Simulation summary

Compound, Case, Method, Remark, Result
non-crystalline HfO2 with 6.7 surface OH groups per square nanometer, "inhibitor layer of FC6H4NH2 (bound by FC6H4NH2 + OH* → C6H5NF* + H2O), simulation cell cross-section 1.19 nm²", r²SCAN+rVV10, this method missed its lab check on layers' densities and losses; one patch of a glass that a learned potential made, mean reaction energy of the molecules added between 0 and 0.8 per nm² 0.23 eV
bare TiN(100), "reaction [C4H9S]* + Y(MeCp)3 → MeCp* + [C4H9S]Y(MeCp)2 (Y(MeCp)3 = tris(methylcyclopentadienyl)yttrium) at a full inhibitor layer of butanethiol (bound by BuSH → C4H9S* + ½ H2; 5.6 per nm²), 1.78 nm² cell, gas at 10 Pa", transition-state theory on r²SCAN+rVV10, "not checked against measurements; an inhibitor lifts off the surface, over an unknown barrier; from a constrained structure, not a true saddle; its electronic state is in doubt; the reference layer relaxed to a lower form; with estimated vibrations", "Arrhenius activation energy at 250 °C, relative to the adsorbed state 4.86 eV; log10 of the prefactor of the reaction from the adsorbed state in s⁻¹ at 250 °C 13.3; log10 of the surface reaction rate constant relative to the adsorbed state, k in s⁻¹, T = 250 °C -33.5"